Calculated properties

hexagonal HfRhIr (space group P63/mmc, hexagonal) was studied in r2SCAN, where its resistivity times mean free path along worst axis equals 17.6 ×10⁻¹⁶ Ω m².

monoclinic Ni4PdCu (space group C2/m, monoclinic) was studied in r2SCAN, where its resistivity times mean free path along worst axis equals 8.50 ×10⁻¹⁶ Ω m² and its spin polarisation of current equals 61 %.

Within r2SCAN+rVV10, tetragonal Ca4PuTe5 (space group I4/mmm, tetragonal) is found to have a resistivity times mean free path along worst axis of 374 ×10⁻¹⁶ Ω m² and a spin polarisation of current of 49 %.

CaMg2AgAu4 (space group R-3m) was studied in r2SCAN, where its resistivity times mean free path along worst axis equals 19.6 ×10⁻¹⁶ Ω m².